Computed values

r2SCAN meta-GGA predicts that HfZnO3 (R-3c, #167) has an E_form of -2.9 eV/atom. r2SCAN+rVV10 gives Sn2Sr6NF (Fm-3m, #225) a r2SCAN Boltzmann-transport lattice thermal conductivity κl along the best-conducting direction at 300 K of 1.72 W m⁻¹ K⁻¹. r2SCAN meta-GGA gives IrPO4 (Imma, #74) a high-frequency dielectric constant ε∞ used in the polaron model of 4.12 and a zero-frequency permittivity ε(0) used in polaron modelling of 5.9. r2SCAN meta-GGA gives GaBeBO4 (R3, #146) a magnetization M of 0.0 μB per atom. HSE06 hybrid DFT predicts that Na5Nd4Si4O16F (I-4) (remark: 4f levels left out) has a calculated min. direct gap of 6.36 eV. r2SCAN+rVV10 predicts that Tl4Si2Te5Se (P-1, #2) has a r2SCAN Boltzmann-transport lattice thermal conductivity κl along the best-conducting direction at 300 K of 0.29 W m⁻¹ K⁻¹. rev-vdW-DF2 gives MgTl2F4 (I4/mmm, #139) a magnetization M of 0.0 μB per atom. r2SCAN meta-GGA predicts that NiTh2B10 (Pbam, #55) has a magnetization M of 0.0 μB per atom.